Calculated properties

P1 Pt1 Tm1 (P$\bar{6}$m2, No. 187) | DFT (LDA) | calculated E$_{gap}$ 0.00 eV
Pt2Ni2Cu5Al (C2), Mn substituting for Cu (next to 2 Al, 6 Cu, 2 Ni and 2 Pt), 1 in 15 | DFT-PBEsol | density of electronic states g(E) within roughly 0.4 eV on either side of the Fermi level 0.586 states/eV per atom | spin polarization near E$_F$ -6.00 % | net μ$_{spin}$ per cell 4.071 μ_B | highest spin magnetic moment among all atomic sites 3.358 μ_B
Ge1 N2 O1 Ti4 (Amm2, No. 38) | HSEsol | calculated E$_{gap}$ 0.00 eV
Al1 In2 N4 Sc1 (R3m, No. 160) | DFT-r2SCAN | E$_{form}$ -0.77 eV atom⁻¹